r2SCAN ΔSCF on r2SCAN+rVV10 geometries predicts that a B atom (bonded to 3 F, and to N of the surface) of intact adsorbed BF3 on amorphous Si₃N₄ with areal densities of 4.3 × 10¹⁴ NH₂/cm² and 4.3 × 10¹⁴ NH/cm² (adsorbed at a surface density of 0.86 × 10¹⁴ per cm²) (remark: its lab check passed, but had no case like this; one small patch, and a learned potential made the glass; the surface is metastable, as it has a lower form) has a B 1s core-electron binding energy (CEBE) from the adsorbate-free substrate's vacuum level on a scale anchored to one measured line of 197.96 eV. ωB97M-V//r2SCAN+rVV10 predicts that the etch reaction YF3(s) + 2 HNMe2(g) → YF(NMe2)2(g) + 2 HF(g) of solid YF₃ (space group Pnma) (remark: only r2SCAN+rVV10 has a lab check's verdict) has a ΔE_rxn per atom removed (overall reaction) of 7.72 eV.